DFT results

(1-10) triclinic CuP15 surface in P-1, terminated by 2 P over P, from the bulk band edges | HSE06 | ionisation energy: 5.56 eV
(01-18) rhombohedral AgF10Sr4 surface in R-3m, terminated by F over F and Sr, from the bulk band edges | r2SCAN | ionisation energy: 5.99 eV
(101) tetragonal CrFMoO4 surface in P4/nmm, terminated by half a plane of Cr2O4 over Mo, from the bulk band edges | r²SCAN+U | ionisation energy: 6.36 eV
CaFeOSe in Cmc21, (110) surface, ending in O over Fe, from the bulk band edges | r2SCAN | ionisation energy: 4.56 eV
(100) cubic F3Mg3N surface in Pm-3m, terminated by Mg2NF over MgF2, from the bulk band edges | HSE06 | ionisation energy: 5.76 eV
(100) cubic Au3La3Sb4 surface in I-43d, terminated by half a plane of La2Au2 over 2 Sb, from the bulk band edges | r²SCAN+rVV10 | ionisation energy: 4.30 eV
BaNdSn2S6 in Pmc21, (010) surface, ending in S over S and Ba, from the bulk band edges | HSE06 (remark: 4f levels left out) | ionisation energy: 5.84 eV
CuGaSeS in Cc, (11-1) surface, ending in Cu over S and Cu, from the bulk band edges | r2SCAN | ionisation energy: 5.07 eV
(102) tetragonal AgFSrTe surface in P4/nmm, terminated by AgF over Te, from the bulk band edges | HSE06 | ionisation energy: 4.63 eV
(10-10) trigonal magnesium orthosilicate surface in P-3m1, terminated by half a plane of Mg over 2 O, from the bulk band edges | HSE06 | ionisation energy: 5.95 eV
(1-10) triclinic Al2Cs2O9P2 surface in P-1, terminated by O over Cs and P, from the bulk band edges | r2SCAN | ionisation energy: 7.15 eV
(100) sillenite Bi12O20Ti surface, terminated by 2 O over 4 Bi, from the bulk band edges | HSE06 | ionisation energy: 6.09 eV
(112) tetragonal AsBaFMn surface in P4/nmm, terminated by BaAs over Mn2F2, from the bulk band edges | HSE06 | ionisation energy: 4.00 eV
FeGa3 in P42/mnm, (100) surface, ending in 2 Ga over FeGa2, from the bulk band edges | r2SCAN | ionisation energy: 4.58 eV
NaSr3SbO6 in R-3c, (10-11) surface, ending in half a plane of NaSr over O, from the bulk band edges | r2SCAN | ionisation energy: 4.56 eV
(01-12) trigonal Cu2GeS4Sr surface in P3221, terminated by S over CuS, from the bulk band edges | r2SCAN | ionisation energy: 5.19 eV
(110) tetragonal beryllium sulfide surface in P42/mnm, terminated by half a plane of Be2S2 over Be, from the bulk band edges | HSE06 | ionisation energy: 7.04 eV
(100) monoclinic C40H26K2O8 surface in C2/c, terminated by half a plane of KH over O, from the bulk band edges | r²SCAN+rVV10 | ionisation energy: 4.43 eV
(20-1) monoclinic Ba2O21Ta6Te2 surface in C2/m, terminated by half a plane of O over O, from the bulk band edges | HSE06 | ionisation energy: 8.44 eV
(10-11) hexagonal BaIn2P2 surface in P63/mmc, terminated by half a plane of BaIn2 over In, from the bulk band edges | r²SCAN+rVV10 | ionisation energy: 2.44 eV
(100) triclinic strontium diselenite surface in P-1, terminated by O over O and 2 Se, from the bulk band edges | r2SCAN | ionisation energy: 6.83 eV
(001) triclinic Ga2O14P4Sr surface in P-1, terminated by half a plane of Ga over O, from the bulk band edges | r2SCAN | ionisation energy: 8.16 eV
(11-20) rhombohedral Ag3CuO2 surface in R-3m, terminated by half a plane of Ag over AgCuO2, from the bulk band edges | r2SCAN | ionisation energy: 4.31 eV
(101) triclinic C14H28CoN2O12 surface in P-1, terminated by H (out of 3 H) over H (out of C2H), O (out of C2O), H3O2 (out of H5NO2) and HO, from the bulk band edges | HSE06 | ionisation energy: 6.77 eV